We ran DFT (PBEsol) on BeZn2HgTe4 [P-42m, no. 111] and found that its heat of formation is -0.3 eV atom⁻¹. When Zr2GeAsTe2 [P-4m2, no. 115] is calculated with r2SCAN+rVV10+SOC, the heat of formation is -1.0 eV atom⁻¹. When CaScLi2Ga2 [P-3m1, no. 164] is calculated with DFT (PBEsol) (remark: without LO-TO splitting), the top zone-centre optical mode is 407 cm-1. When HfSn3Zr4N2 [Fmmm] is calculated with r2SCAN+SOC, the heat of formation is -0.4 eV atom⁻¹. When LiPdP [F-43m] is calculated with DFT (PBEsol), the elastic tensor component C44 is 32.36 GPa, the direction-averaged Drude plasma frequency is 7.237 eV, the mean ρ0 × λ over crystal directions is 7.235 10⁻¹⁶ Ω m², the Poisson's ratio from the Hill-averaged bulk and shear moduli is 0.361, the polycrystalline longitudinal sound velocity is 5.153 km s⁻¹ and the S-wave velocity of the polycrystalline material is 2.404 km s⁻¹. We ran MACE-MPA-0 (machine-learned potential) on LaHTeS [Pm] and found that its Debye characteristic temperature from elastic data is 187.8 K. When Li3Lu2ScPt3Sn3 [Imm2, no. 44] is calculated with hybrid DFT (HSE06) (remark: doubtful), the average electron effective mass is 0.67 m_0. When LuZnSn2 [P4/nmm, no. 129] is calculated with r2SCAN-L (remark: doubtful: it includes the strain energy of another functional's geometry), the heat of formation is -0.3 eV atom⁻¹.